{"compound": "Na4Fe3AlO8", "space_group": "P1", "system": "(01-1) slab", "method": "r2SCAN", "remark": "may be polar", "surface energy γ [J m⁻²]": 1.07}
{"compound": "Ta3Sn", "space_group": "Pm-3n", "system": "(211) surface", "method": "r2SCAN", "surface energy γ [J m⁻²]": 2.04}
{"compound": "Nd2MnGa6", "space_group": "Fm-3m", "system": "(110) surface", "method": "r2SCAN", "surface energy γ [J m⁻²]": 1.20}
{"compound": "Dy3Ir7B2", "space_group": "R-3m", "system": "(01-15) slab", "method": "r2SCAN", "surface energy γ [J m⁻²]": 2.14}
{"compound": "BiGaO4", "space_group": "P2/c", "system": "(001) surface", "method": "r2SCAN", "surface energy γ [J m⁻²]": 1.13}
{"compound": "Sc5O7", "space_group": "P-1", "system": "(12-1) slab", "method": "r2SCAN", "surface energy γ [J m⁻²]": 1.06}
{"compound": "Re2Be", "space_group": "I4/mcm", "system": "(310) slab", "method": "r2SCAN", "surface energy γ [J m⁻²]": 3.82}
{"compound": "SnI2Cl2", "space_group": "C2/c", "system": "(20-1) surface", "method": "r2SCAN+rVV10", "surface energy γ [J m⁻²]": 0.11}